First-principles data

formula	symmetry	theory	density of states within about 0.4 eV of the Fermi level [states/eV per atom]
Ag₂ZnF₅	Cc	DFT-PBEsol	0.440